According to r2SCAN+rVV10, a Mo atom (bonded to 4 N, and to 3 Mo of the surface) of intact adsorbed Mo(NMe2)4 on adsorbate-free Mo(110) (coverage 0.89 per nm²) (remark: partly dissociated, with a bond stretched by over 18%) has a distance from Mo to its nearest bonded N neighbour of 1.99 Å, a longest Mo–N bond length of 2.36 Å, a shortest bond length Mo-Mo (to the surface) of 2.58 Å, a longest bond length Mo-Mo (to the surface) of 2.98 Å and a vertical distance above the highest heavy atom of the adsorbate-free surface of 2.2 Å.